Simulation summary

At the r²SCAN level, C$_{15}$H$_{17}$NO$_2$S (P$\bar{1}$, no. 2) shows a bandgap (r2SCAN, SOC not included) of 3.72 eV.
According to r2SCAN+U, LiTl$_2$MnF$_6$ (I4/mmm, no. 139) has an electron eff. mass (ab plane) of 4.3 mₑ.
According to r2SCAN+rVV10, recoil-free γ-ray resonance absorption by antimony-121 in CaSb$_2$P (P4mm, no. 99) has an average isomer shift relative to InSb of -1.68 mm/s.
At the r²SCAN level, Sc$_8$AsSe$_4$S$_3$ (R$\bar{3}$m, no. 166) shows a volume of 19.4 Å^3/atom.
According to r²SCAN, Y$_2$Mg$_2$In (R$\bar{3}$m, no. 166) has a worst-axis ρ$_{0λ}$ of 17.0 ×10⁻¹⁶ Ω m².
According to r²SCAN, La$_5$Ir$_2$Sn$_2$ (Cmce, no. 64) has a calculated E$_g$ (with SOC) of 0.00 eV.
According to r2SCAN+rVV10, Rb$_2$LiSrBr$_5$ (Cmc2$_1$, no. 36) has an electron m* (∥ a) of 0.33 mₑ, a m$_e$*[001] of 0.41 mₑ and a m$_e$*[010] of 0.45 mₑ.
At the r2SCAN+rVV10 level, MgSeO$_3$·6H$_2$O (R3, no. 146) shows a 1s orbital population per H atom (occupied states) of 0.4, a centroid of the occupied H 1s PDOS (E$_{VBM}$ = 0) of -6.77 eV, a 4p orbital population per Se atom (occupied states) of 2.1, a centroid of the occupied Se 4p PDOS (E$_{VBM}$ = 0) of -4.15 eV, a 2p orbital population per O atom (occupied states) of 5.0 and a centroid of the occupied O 2p PDOS (E$_{VBM}$ = 0) of -3.27 eV.
According to r²SCAN, La$_3$Rh$_4$P$_4$ (Immm, no. 71) has an average atomic basin volume of lanthanum from Bader analysis of 19.9 Å3, an average atomic basin volume of rhodium from Bader analysis of 18.4 Å3 and an average atomic basin volume of phosphorus from Bader analysis of 17.9 Å3.
At the r²SCAN level, ZrRh$_5$Al$_4$ (P4/mmm, no. 123) shows a reflectivity (450 nm) of 48 %, a reflectivity (550 nm) of 50 %, a reflectivity (633 nm) of 57 % and a reflectivity (650 nm) of 58 %.
According to r2SCAN+U, Zn3MnO4 (I-42m) has a Néel temperature T$_N$ of 3.4 K, a mean-field estimate of the ordering temperature of 9.0 K, a paramagnetic Curie temperature θ$_p$ of -0.48 K, a spin-wave bandwidth of 1.4 meV and a maximum spin-wave velocity of 0.38 km s⁻¹.
According to r²SCAN, V$_6$WCr$_5$ (Cmmm, no. 65) has a magnitude of the W spin magnetic moment with spin-orbit coupling of 0.22 Bohr magnetons and a total m$_s$ (with SOC) of 3.13 μB per formula unit.